Computed values

| Formula | Symmetry | Theory | Long-wave birefringence by independent particles | Long-wave refractive index by independent particles |
|---|---|---|---|---|
| stoiberite (Cu5V2O10) | - | r²SCAN+U with independent particles and r²SCAN+U's gap, at long wavelengths | 0.153 | 2.66 |
| YAl7N8 | Cm | r²SCAN with independent particles and HSE06's gap, at long wavelengths | 0.012 | 2.09 |
| AgZn2InTe4 | I-4 | r²SCAN with independent particles and HSE06's gap, at long wavelengths | 0.013 | 2.84 |
| La7Nb3W4O30 | P-1 | r²SCAN with independent particles and HSE06's gap, at long wavelengths | 0.137 | 2.16 |
| InAlN2 | Pmc21 | r²SCAN+rVV10 with independent particles and HSE06's gap, at long wavelengths | 0.058 | 2.26 |
| InSbSe | Pm | r²SCAN+rVV10 with independent particles and HSE06's gap, at long wavelengths | 0.199 | 2.92 |
| InAlSe3 | P6_1 | r²SCAN+rVV10 with independent particles and HSE06's gap, at long wavelengths | 0.019 | 2.52 |
| lutetium tantalate | P2/c | r²SCAN with independent particles and HSE06's gap, at long wavelengths | 0.082 | 2.04 |
| InAlTe3 | Cc | r²SCAN with independent particles and HSE06's gap, at long wavelengths | 0.081 | 2.81 |
| Tl2CdGeTe4 | I-42m | r²SCAN with independent particles and HSE06's gap, at long wavelengths | 0.101 | 3.28 |
| Y5W2O12 | C2/m | r²SCAN+U with independent particles and r²SCAN+U's gap, at long wavelengths | 0.409 | 2.24 |
| Ag2HgSiSe2S2 | Pmn2_1 | r²SCAN+rVV10 with independent particles and HSE06's gap, at long wavelengths | 0.195 | 2.66 |